First-principles data

amorphous Ge–As–Te–Se (31 at.% Ge, 13 at.% As, 44 at.% Te and 12 at.% Se)
functional: r²SCAN+rVV10
remark: a learned potential made the glass
ρ: 5.196 g/cm^3
Young's modulus: 22.931 GPa
mean coordination number: 2.760
mean bond length ⟨d⟩: 2.590 angstrom
energy of formation: 0.023 eV atom⁻¹

amorphous AlSiLaON (22.4 at.% Al, 12.2 at.% Si, 6.1 at.% La, 43.9 at.% O and 15.4 at.% N)
functional: r²SCAN+rVV10
remark: a learned potential made the glass
Cahill-Pohl minimum thermal conductivity at 300 K: 1.2 W/m·K
Cahill-Pohl lower limit to the thermal conductivity at high T: 1.4 W/m·K
P-wave velocity VP: 6.47 km/s
transverse sound speed cT: 3.53 km/s

amorphous HfZrAlON (17.4 at.% Hf, 14.8 at.% Zr, 4.8 at.% Al, 45.3 at.% O and 17.6 at.% N)
functional: r²SCAN with HSE06's shift
remark: a learned potential made the glass
theoretical optical gap E_opt from Tauc extrapolation: 3.652 eV
n(633 nm): 2.298

amorphous As–Te–Se (32 at.% As, 29 at.% Te and 39 at.% Se)
functional: r²SCAN+rVV10
remark: a learned potential made the glass; this method failed its lab check; its conductivities tend to be low
vibrational thermal conductivity at 100 K in the Allen–Feldman model: 0.126 W/m·K
vibrational thermal conductivity at 150 K in the Allen–Feldman model: 0.132 W/m·K
vibrational thermal conductivity at 200 K in the Allen–Feldman model: 0.134 W/m·K
vibrational thermal conductivity at 250 K in the Allen–Feldman model: 0.135 W/m·K
vibrational thermal conductivity at 400 K in the Allen–Feldman model: 0.136 W/m·K
vibrational thermal conductivity at 500 K in the Allen–Feldman model: 0.137 W/m·K